First-principles data

r²SCAN gives La3Cu3Al [Cmcm, no. 63] a Fermi-level density of states of 0.83 per eV per atom. r²SCAN gives CaCo4As2 [P42/mnm, no. 136] a Fermi-level density of states of 0.70 per eV per atom. r²SCAN predicts that Tl2Ba2AgO6 [C2/m, no. 12] has a Fermi-level density of states of 0.13 per eV per atom. r2SCAN+rVV10 gives Ba3SnBr2 [Immm, no. 71] a Fermi-level density of states of 0.14 per eV per atom. r²SCAN gives Zr8Co3Au [C222, no. 21] a Fermi-level density of states of 1.13 per eV per atom. r²SCAN predicts that La2Zn2Sn3 [Cmcm, no. 63] has a Fermi-level density of states of 0.22 per eV per atom. r²SCAN gives Ni2RuRh3 [Fddd, no. 70] a Fermi-level density of states of 1.16 per eV per atom. r²SCAN gives Ba2CaMg16 [R3m, no. 160] a Fermi-level density of states of 0.54 per eV per atom. r2SCAN+U gives Fe2Sc2O7 [Fd-3m] a Fermi-level density of states of 0.17 per eV per atom. r²SCAN gives Ba2In6Sn [P-3m1, no. 164] a Fermi-level density of states of 0.41 per eV per atom. r²SCAN predicts that Y3CuS [Pnma, no. 62] has a Fermi-level density of states of 0.45 per eV per atom. r2SCAN+rVV10 predicts that La2SeS [R-3m, no. 166] has a Fermi-level density of states of 0.49 per eV per atom. r²SCAN predicts that alpha2-Ti3Ga has a Fermi-level density of states of 0.60 per eV per atom. r²SCAN gives Mn2Au6In [C2/m, no. 12] a Fermi-level density of states of 0.36 per eV per atom. r²SCAN predicts that TaVMn2 [P4/mmm, no. 123] has a Fermi-level density of states of 0.25 per eV per atom. r²SCAN gives CuAu6 [P4/mmm] a Fermi-level density of states of 0.23 per eV per atom.